Relaxed structures from a DFT study of the reaction Si3H8* → SiH3SiHSiH3* + H* on Si-terminated tetragonal WSi2(112) precovered with 8.0 Cl per nm²

They can include metastable forms and reference structures, such as a clean host or a free molecule. Learned potentials proposed many of the starting structures, and made any amorphous part.

A slab (Cl10Si60W24), relaxed in rev-vdW-DF2 with the first 48 atoms held:
94
Lattice="12.8777 0 0 -3.2607 9.6582 0 0 0 27.5" pbc="T T F"
Si 3.079 3.092 6
Si 9.518 3.092 6
Si -0.154 6.311 6
Si 6.285 6.311 6
Si 3.051 9.531 6
Si 9.49 9.531 6
Si 5.51 2.3 6.67
Si 11.949 2.3 6.67
Si 2.276 5.519 6.67
Si 8.715 5.519 6.67
Si -0.957 8.739 6.67
Si 5.482 8.739 6.67
W 1.479 1.485 7.322
W 7.918 1.485 7.322
W 4.685 4.705 7.322
W 11.124 4.705 7.322
W 1.451 7.924 7.322
W 7.89 7.924 7.322
Si 3.887 0.671 7.973
Si 10.326 0.671 7.973
Si 0.654 3.89 7.973
Si 7.093 3.89 7.973
Si 3.86 7.109 7.973
Si 10.299 7.109 7.973
Si 3.085 3.098 8.643
Si 9.524 3.098 8.643
Si -0.148 6.317 8.643
Si 6.29 6.317 8.643
Si 3.057 9.537 8.643
Si 9.496 9.537 8.643
W 5.493 2.283 9.294
W 11.932 2.283 9.294
W 2.26 5.503 9.294
W 8.699 5.503 9.294
W -0.973 8.722 9.294
W 5.465 8.722 9.294
Si 1.462 1.468 9.946
Si 7.901 1.468 9.946
Si 4.668 4.688 9.946
Si 11.107 4.688 9.946
Si 1.435 7.907 9.946
Si 7.874 7.907 9.946
Si 3.893 0.676 10.616
Si 10.332 0.676 10.616
Si 0.66 3.896 10.616
Si 7.099 3.896 10.616
Si 3.866 7.115 10.616
Si 10.304 7.115 10.616
W -0.159 6.312 11.246
W 6.273 6.307 11.231
W 3.028 9.511 11.211
W 9.492 9.533 11.241
W 3.075 3.084 11.274
W 9.528 3.104 11.305
Si 11.913 2.294 11.9
Si 2.311 5.481 11.857
Si 8.72 5.506 11.902
Si -0.96 8.708 11.89
Si 5.507 2.308 12.023
Si 5.455 8.756 12.005
Si 11.141 4.73 12.629
Si 1.41 8.008 12.639
Si 7.845 7.908 12.726
Si 7.862 1.438 12.805
Si 1.446 1.462 12.77
Si 4.69 4.693 12.768
W 0.649 3.901 13.148
W 10.346 7.136 13.141
W 3.874 0.683 13.167
W 10.397 0.709 13.203
W 7.163 3.971 13.18
W 3.856 7.157 13.193
Si 6.211 6.339 13.79
Si 9.479 9.441 13.811
Si 3.04 9.605 13.823
Si 2.982 3.248 13.876
Si 9.331 2.899 14.06
Si 1.785 6.04 14.14
Si -0.611 5.954 14.429
Si -0.617 2.136 14.495
Si 8.525 5.952 14.502
Si -0.964 8.848 14.498
Si 4.542 1.91 15.16
Cl 6.308 3.175 15.449
Si 4.519 7.929 15.475
Cl 6.271 9.395 15.495
Cl 9.599 3.179 16.138
Cl -0.232 1.856 16.526
Cl -0.697 5.487 16.47
Cl 8.505 6.311 16.547
Cl -1.154 8.802 16.563
Cl 3.228 9.005 16.777
Cl 5.181 6.501 16.858
Cl 3.978 1.911 17.136
